Relaxed structures from a DFT study of Ti on Ga's site at the Ga core of the Lomer edge dislocation in GaAs (F-43m)

They can include metastable forms and reference structures, such as a clean host or a free molecule. Learned potentials proposed many of the starting structures, and made any amorphous part.

The defect in the dipole's cell (As280Ga279Ti, charge -1, net moment 2 μB), relaxed in r2SCAN:
560
Lattice="19.9079 -20.1493 -2.0116 19.9108 20.1493 1.9971 0 0 16.0337" pbc="T T T"
Ga 19.938 -18.004 -0.008
As 22.032 -16.574 -0.009
As 18.074 -16.5 -0.007
Ga 24.438 -12.297 -0.009
Ga 20.445 -12.244 -0.007
Ga 16.545 -12.137 -0.006
Ga 12.631 -11.976 -0.004
As 26.516 -10.901 -0.01
As 18.533 -10.75 -0.006
As 22.462 -10.816 -0.008
As 10.616 -10.669 -0.003
As 14.637 -10.673 -0.005
Ga 8.63 -6.669 -0.002
Ga 12.595 -6.663 -0.003
Ga 16.495 -6.554 -0.004
Ga 20.372 -6.473 -0.007
Ga 24.387 -6.47 -0.009
Ga 28.478 -6.392 -0.01
Ga 32.57 -6.391 -0.011
As 10.609 -5.351 0
As 6.724 -5.219 -0.002
As 14.499 -5.211 -0.001
As 18.357 -5.033 -0.006
As 22.324 -5.028 -0.008
As 26.364 -4.98 -0.008
As 34.682 -4.979 -0.013
As 30.523 -4.871 -0.011
Ga 9.369 -1.195 0.008
Ga 11.817 -1.201 0.005
Ga 5.496 -0.857 -0.022
Ga 15.68 -0.811 -0.006
Ga 1.52 -0.746 -0.002
Ga 19.698 -0.739 -0.007
Ga 23.735 -0.698 -0.007
Ga 37.309 -0.698 -0.014
Ga 27.807 -0.625 -0.01
Ga 33.24 -0.625 -0.011
As 19.54 -19.403 1.997
Ga 18.298 -15.087 1.998
Ga 22.257 -15.148 1.992
As 24.357 -13.761 1.988
As 20.335 -13.667 1.997
As 16.477 -13.515 1.998
Ga 18.531 -9.355 1.998
Ga 22.462 -9.367 1.995
Ga 26.505 -9.408 1.992
Ga 10.615 -9.327 2.001
Ga 14.625 -9.326 1.999
As 8.605 -8.012 2.002
As 12.622 -8.008 2
As 16.577 -7.926 1.999
As 20.475 -7.899 1.997
As 24.471 -7.933 1.995
As 28.51 -7.89 1.994
Ga 10.601 -4.013 2.001
Ga 6.832 -3.858 2.002
Ga 14.376 -3.843 2
Ga 18.16 -3.618 1.998
Ga 22.135 -3.594 1.996
Ga 26.229 -3.521 1.996
Ga 34.815 -3.521 1.992
Ga 30.523 -3.371 1.994
As 8.774 -2.497 2.001
As 12.422 -2.493 2.001
As 5.095 -2.224 2.003
As 16.109 -2.205 1.999
As 20.052 -2.145 1.997
As 24.063 -2.119 1.997
As 36.98 -2.119 1.99
As 28.222 -2.019 1.995
As 32.823 -2.019 1.993
Ti 8.343 1.871 2.001
Ga 13.103 1.957 2
Ga 4.039 2.088 2.004
Ga 17.209 2.104 1.998
Ga 21.206 2.148 1.998
Ga 25.124 2.211 1.996
Ga 35.93 2.212 1.991
Ga 28.794 2.676 1.996
Ga 32.26 2.677 1.992
As 10.766 3.115 2.001
As 6.258 3.375 2.004
As 15.048 3.478 1.999
As 19.121 3.588 1.999
As 23.072 3.649 1.997
As 26.773 3.933 1.996
As 34.281 3.934 1.992
As 30.527 4.276 1.994
Ga 8.608 7.699 2.002
Ga 12.642 7.718 2.001
Ga 16.716 7.864 2
Ga 20.702 7.907 1.997
Ga 24.598 8.01 1.996
Ga 28.513 8.172 1.995
As 10.619 9.231 2.001
As 14.638 9.26 2.001
As 18.688 9.341 1.998
As 22.612 9.4 1.997
As 26.505 9.474 1.995
Ga 24.64 13.59 1.995
Ga 16.752 13.681 1.999
Ga 20.762 13.672 1.997
As 18.813 15.121 1.998
As 22.775 15.107 1.995
Ga 19.941 -18.002 4.001
As 22.035 -16.565 4
As 18.075 -16.499 4.002
Ga 24.439 -12.298 3.992
Ga 20.445 -12.244 4
Ga 16.545 -12.137 4.002
Ga 12.631 -11.976 4.004
As 26.515 -10.901 3.995
As 22.462 -10.816 3.997
As 10.616 -10.669 4.005
As 14.637 -10.673 4.003
As 18.533 -10.75 4.001
Ga 8.63 -6.669 4.006
Ga 12.595 -6.663 4.003
Ga 16.495 -6.554 4.002
Ga 20.372 -6.473 4
Ga 24.387 -6.47 3.999
Ga 28.477 -6.392 3.998
Ga 32.57 -6.391 3.998
As 10.609 -5.352 4.002
As 6.724 -5.219 4.006
As 14.499 -5.211 4.001
As 18.357 -5.033 4.001
As 22.324 -5.028 4
As 26.364 -4.98 4
As 34.682 -4.979 3.996
As 30.523 -4.871 3.998
Ga 9.369 -1.194 3.993
Ga 11.818 -1.201 3.997
Ga 5.497 -0.857 4.029
Ga 15.68 -0.812 4.004
Ga 1.52 -0.746 4.011
Ga 19.698 -0.739 4.002
Ga 23.736 -0.698 4.002
Ga 37.309 -0.698 3.995
Ga 27.807 -0.625 3.999
Ga 33.24 -0.625 3.997
As 7.635 0.539 4.018
As 13.494 0.544 3.995
As 3.651 0.69 4.012
As 17.564 0.697 4.002
As 21.593 0.746 4.003
As 25.62 0.828 4.001
As 35.429 0.831 3.996
As 29.282 1.338 4
As 31.77 1.34 3.996
Ga 10.671 4.635 4.005
Ga 6.413 4.874 3.99
Ga 14.854 4.912 4.006
Ga 18.896 5.009 4.004
Ga 22.85 5.061 4.001
Ga 26.683 5.305 4
Ga 34.373 5.306 3.996
Ga 30.528 5.575 3.998
As 8.598 6.185 3.999
As 12.679 6.223 4.012
As 16.81 6.415 4.007
As 20.816 6.487 4.002
As 24.669 6.634 4.001
As 28.519 6.838 3.999
As 32.536 6.839 3.997
Ga 10.618 10.738 4.005
Ga 14.641 10.749 4.006
Ga 18.681 10.785 4.003
Ga 22.61 10.793 4.001
Ga 26.515 10.82 4
As 16.672 12.22 4.004
As 20.666 12.25 4.002
As 24.563 12.221 4
As 12.632 12.261 4.005
Ga 22.961 16.516 4.001
Ga 18.997 16.552 4.003
As 21.078 17.999 4.002
As 19.546 -19.402 6.006
Ga 18.295 -15.086 6.007
Ga 22.253 -15.141 6.004
As 20.33 -13.663 6.006
As 24.341 -13.739 6.005
As 16.474 -13.513 6.007
Ga 18.53 -9.354 6.005
Ga 22.461 -9.367 6.001
Ga 26.504 -9.408 6
Ga 10.616 -9.326 6.009
Ga 14.625 -9.325 6.007
As 8.606 -8.011 6.01
As 12.622 -8.007 6.007
As 16.577 -7.925 6.006
As 20.475 -7.899 6.003
As 24.471 -7.934 6.002
As 28.509 -7.89 6.002
Ga 10.61 -4.011 6
Ga 6.844 -3.854 6.008
Ga 14.38 -3.847 6.003
Ga 18.164 -3.621 6.006
Ga 22.137 -3.596 6.005
Ga 26.229 -3.521 6.004
Ga 34.815 -3.52 6
Ga 30.523 -3.371 6.002
As 8.785 -2.489 6.002
As 12.432 -2.492 5.998
As 5.096 -2.231 6.03
As 16.113 -2.208 6.006
As 20.053 -2.146 6.006
As 24.064 -2.119 6.006
As 36.98 -2.118 5.999
As 28.222 -2.02 6.003
As 32.823 -2.019 6.002
Ga 8.152 1.899 6.024
Ga 13.054 1.912 6.006
Ga 4.042 2.095 6.014
Ga 17.186 2.101 6.006
Ga 21.197 2.147 6.006
Ga 25.121 2.211 6.005
Ga 35.931 2.212 6
Ga 28.792 2.676 6.004
Ga 32.26 2.677 6
As 10.619 3.098 6.006
As 6.225 3.467 6.019
As 15 3.468 6.009
As 19.104 3.586 6.008
As 23.065 3.649 6.006
As 26.77 3.932 6.004
As 34.281 3.934 6.001
As 30.526 4.275 6.002
Ga 8.605 7.7 6.002
Ga 12.643 7.721 6.015
Ga 16.715 7.865 6.011
Ga 20.701 7.908 6.006
Ga 24.598 8.01 6.005
Ga 28.512 8.172 6.003
As 10.618 9.231 6.008
As 14.638 9.263 6.012
As 18.688 9.342 6.008
As 22.612 9.4 6.006
As 26.505 9.474 6.004
Ga 24.64 13.589 6.005
Ga 16.752 13.681 6.008
Ga 20.762 13.672 6.007
As 18.813 15.121 6.008
As 22.775 15.107 6.007
Ga 19.943 -18.001 8.009
As 22.039 -16.564 8.008
As 18.076 -16.498 8.011
Ga 24.429 -12.284 8.008
Ga 20.441 -12.241 8.01
Ga 16.542 -12.135 8.011
Ga 12.63 -11.975 8.013
As 26.511 -10.895 8.007
As 22.455 -10.808 8.009
As 10.615 -10.668 8.014
As 14.635 -10.67 8.012
As 18.53 -10.747 8.011
Ga 8.634 -6.668 8.013
Ga 12.595 -6.661 8.009
Ga 16.496 -6.555 8.01
Ga 20.374 -6.476 8.009
Ga 24.388 -6.472 8.008
Ga 28.477 -6.393 8.007
Ga 32.569 -6.391 8.006
As 10.612 -5.346 8.007
As 6.729 -5.218 8.012
As 14.501 -5.212 8.008
As 18.359 -5.035 8.01
As 22.325 -5.029 8.009
As 26.364 -4.981 8.009
As 34.682 -4.979 8.004
As 30.522 -4.872 8.006
Ga 9.4 -1.229 8.016
Ga 11.835 -1.23 8.014
Ga 5.541 -0.821 8.021
Ga 15.683 -0.818 8.011
Ga 1.53 -0.742 8.018
Ga 19.697 -0.74 8.01
Ga 23.735 -0.698 8.01
Ga 37.313 -0.697 8.003
Ga 27.807 -0.625 8.007
Ga 33.241 -0.625 8.006
As 7.743 0.527 8.029
As 13.486 0.533 8.011
As 3.667 0.695 8.019
As 17.559 0.698 8.011
As 21.591 0.747 8.011
As 25.618 0.828 8.009
As 35.432 0.831 8.004
As 29.281 1.338 8.008
As 31.77 1.34 8.005
Ga 10.618 4.626 8.009
Ga 6.398 4.913 8.018
Ga 14.834 4.91 8.012
Ga 18.888 5.009 8.012
Ga 22.846 5.062 8.01
Ga 26.681 5.305 8.008
Ga 34.372 5.307 8.005
Ga 30.527 5.575 8.006
As 8.583 6.205 8.013
As 12.653 6.208 8.013
As 16.799 6.41 8.013
As 20.811 6.485 8.01
As 24.667 6.634 8.009
As 28.517 6.838 8.008
As 32.535 6.839 8.006
Ga 10.616 10.738 8.013
Ga 14.64 10.75 8.015
Ga 18.681 10.786 8.012
Ga 22.61 10.793 8.01
Ga 26.516 10.82 8.008
As 16.672 12.221 8.013
As 20.666 12.25 8.012
As 24.563 12.22 8.009
As 12.631 12.261 8.013
Ga 22.96 16.514 8.016
Ga 18.998 16.553 8.012
As 21.079 17.999 8.013
As 19.546 -19.402 10.013
Ga 18.295 -15.085 10.015
Ga 22.253 -15.141 10.013
As 20.33 -13.663 10.014
As 24.341 -13.739 10.011
As 16.474 -13.513 10.015
Ga 18.529 -9.353 10.015
Ga 22.461 -9.367 10.017
Ga 26.504 -9.408 10.014
Ga 10.617 -9.325 10.018
Ga 14.623 -9.322 10.016
As 8.609 -8.008 10.019
As 12.62 -8.002 10.017
As 16.575 -7.923 10.016
As 20.474 -7.899 10.016
As 24.471 -7.934 10.014
As 28.508 -7.89 10.012
Ga 10.615 -4.023 10.018
Ga 6.843 -3.86 10.019
Ga 14.388 -3.856 10.017
Ga 18.165 -3.622 10.015
Ga 22.137 -3.596 10.013
Ga 26.229 -3.522 10.013
Ga 34.817 -3.52 10.008
Ga 30.523 -3.371 10.011
As 8.789 -2.508 10.018
As 12.439 -2.506 10.018
As 5.113 -2.217 10.02
As 16.115 -2.211 10.016
As 20.054 -2.146 10.014
As 24.064 -2.119 10.014
As 36.983 -2.118 10.007
As 28.222 -2.02 10.011
As 32.824 -2.019 10.01
Ga 8.184 1.92 10.019
Ga 13.054 1.91 10.017
Ga 4.048 2.1 10.021
Ga 17.183 2.101 10.014
Ga 21.195 2.148 10.015
Ga 25.12 2.211 10.013
Ga 35.932 2.213 10.008
Ga 28.792 2.676 10.012
Ga 32.26 2.677 10.009
As 10.618 3.105 10.018
As 6.236 3.469 10.02
As 14.995 3.468 10.016
As 19.101 3.586 10.016
As 23.064 3.649 10.014
As 26.77 3.932 10.012
As 34.282 3.934 10.009
As 30.526 4.275 10.011
Ga 8.601 7.71 10.018
Ga 12.634 7.712 10.017
Ga 16.71 7.863 10.016
Ga 20.699 7.907 10.014
Ga 24.598 8.011 10.014
Ga 28.512 8.173 10.012
As 10.617 9.233 10.018
As 14.631 9.257 10.018
As 18.684 9.339 10.015
As 22.611 9.399 10.014
As 26.505 9.474 10.013
Ga 24.644 13.591 10.011
Ga 16.753 13.682 10.017
Ga 20.763 13.672 10.017
As 18.814 15.121 10.016
As 22.777 15.106 10.018
Ga 19.941 -18.002 12.018
As 22.035 -16.565 12.016
As 18.075 -16.498 12.019
Ga 24.438 -12.298 12.023
Ga 20.444 -12.243 12.02
Ga 16.544 -12.135 12.019
Ga 12.631 -11.975 12.021
As 26.515 -10.901 12.019
As 22.462 -10.816 12.021
As 10.616 -10.668 12.022
As 14.636 -10.67 12.02
As 18.532 -10.749 12.02
Ga 8.634 -6.668 12.024
Ga 12.595 -6.661 12.024
Ga 16.496 -6.554 12.022
Ga 20.373 -6.474 12.019
Ga 24.387 -6.471 12.017
Ga 28.477 -6.392 12.016
Ga 32.57 -6.391 12.014
As 10.611 -5.346 12.029
As 6.728 -5.218 12.025
As 14.501 -5.212 12.026
As 18.358 -5.034 12.02
As 22.324 -5.028 12.018
As 26.364 -4.98 12.017
As 34.682 -4.979 12.012
As 30.523 -4.871 12.015
Ga 9.4 -1.23 12.019
Ga 11.835 -1.23 12.023
Ga 5.541 -0.821 12.019
Ga 15.682 -0.818 12.02
Ga 1.53 -0.742 12.025
Ga 19.697 -0.74 12.018
Ga 23.734 -0.698 12.018
Ga 37.313 -0.697 12.011
Ga 27.807 -0.625 12.015
Ga 33.241 -0.624 12.014
As 7.743 0.527 12.009
As 13.486 0.533 12.022
As 3.667 0.695 12.024
As 17.559 0.698 12.018
As 21.591 0.747 12.019
As 25.618 0.829 12.017
As 35.432 0.831 12.012
As 29.281 1.338 12.016
As 31.77 1.34 12.013
Ga 10.618 4.626 12.027
Ga 6.398 4.914 12.022
Ga 14.834 4.91 12.021
Ga 18.887 5.009 12.02
Ga 22.846 5.061 12.018
Ga 26.681 5.305 12.017
Ga 34.372 5.307 12.013
Ga 30.527 5.575 12.015
As 8.583 6.205 12.024
As 12.653 6.208 12.022
As 16.799 6.41 12.02
As 20.811 6.485 12.018
As 24.667 6.633 12.017
As 28.518 6.838 12.016
As 32.535 6.84 12.014
Ga 10.616 10.738 12.023
Ga 14.64 10.749 12.02
Ga 18.681 10.784 12.018
Ga 22.612 10.794 12.017
Ga 26.518 10.822 12.016
As 16.672 12.22 12.019
As 20.666 12.247 12.018
As 24.566 12.222 12.016
As 12.631 12.26 12.022
Ga 22.971 16.524 12.018
Ga 19.001 16.554 12.02
As 21.084 18.002 12.019
As 19.54 -19.403 14.021
Ga 18.297 -15.086 14.023
Ga 22.257 -15.148 14.025
As 24.357 -13.761 14.028
As 20.335 -13.666 14.023
As 16.476 -13.514 14.023
Ga 18.53 -9.354 14.024
Ga 22.462 -9.367 14.023
Ga 26.505 -9.408 14.021
Ga 10.616 -9.326 14.027
Ga 14.625 -9.325 14.025
As 8.606 -8.011 14.028
As 12.622 -8.007 14.027
As 16.577 -7.925 14.026
As 20.475 -7.899 14.023
As 24.471 -7.933 14.022
As 28.51 -7.89 14.02
Ga 10.61 -4.011 14.036
Ga 6.844 -3.854 14.029
Ga 14.38 -3.847 14.03
Ga 18.163 -3.62 14.023
Ga 22.136 -3.595 14.021
Ga 26.229 -3.521 14.021
Ga 34.816 -3.52 14.017
Ga 30.523 -3.371 14.019
As 8.785 -2.489 14.033
As 12.432 -2.492 14.038
As 5.096 -2.232 14.01
As 16.113 -2.207 14.026
As 20.053 -2.146 14.023
As 24.064 -2.119 14.023
As 36.98 -2.118 14.015
As 28.222 -2.019 14.02
As 32.823 -2.019 14.018
Ga 8.151 1.898 14.014
Ga 13.054 1.913 14.027
Ga 4.041 2.095 14.029
Ga 17.186 2.101 14.023
Ga 21.197 2.147 14.023
Ga 25.121 2.211 14.021
Ga 35.931 2.212 14.017
Ga 28.792 2.676 14.021
Ga 32.26 2.677 14.017
As 10.619 3.098 14.03
As 6.225 3.468 14.02
As 14.999 3.467 14.024
As 19.104 3.585 14.024
As 23.065 3.649 14.022
As 26.77 3.932 14.021
As 34.281 3.934 14.017
As 30.526 4.275 14.019
Ga 8.605 7.699 14.035
Ga 12.643 7.72 14.021
Ga 16.715 7.865 14.022
Ga 20.702 7.908 14.021
Ga 24.599 8.011 14.021
Ga 28.513 8.173 14.02
As 10.618 9.231 14.028
As 14.638 9.262 14.023
As 18.688 9.341 14.022
As 22.613 9.4 14.021
As 26.506 9.475 14.02
Ga 24.644 13.59 14.022
Ga 16.752 13.681 14.024
Ga 20.763 13.671 14.021
As 18.814 15.121 14.023
As 22.776 15.106 14.017
As 7.635 0.538 16.02
As 13.493 0.544 16.037
As 3.65 0.69 16.031
As 17.563 0.697 16.027
As 21.593 0.746 16.027
As 25.62 0.828 16.025
As 35.429 0.831 16.021
As 29.282 1.338 16.025
As 31.77 1.34 16.021
Ga 10.671 4.634 16.031
Ga 6.414 4.873 16.05
Ga 14.853 4.912 16.027
Ga 18.896 5.009 16.028
Ga 22.85 5.062 16.026
Ga 26.683 5.305 16.025
Ga 34.373 5.307 16.021
Ga 30.528 5.575 16.023
As 8.598 6.185 16.039
As 12.679 6.222 16.023
As 16.81 6.415 16.027
As 20.817 6.487 16.026
As 24.669 6.634 16.025
As 28.519 6.838 16.024
As 32.536 6.84 16.022
Ga 10.618 10.738 16.031
Ga 14.641 10.749 16.03
Ga 18.681 10.785 16.027
Ga 22.61 10.793 16.026
Ga 26.516 10.82 16.025
As 16.672 12.22 16.028
As 20.666 12.249 16.026
As 24.563 12.22 16.025
As 12.632 12.261 16.03
Ga 22.96 16.514 16.02
Ga 18.998 16.552 16.027
As 21.079 17.999 16.024
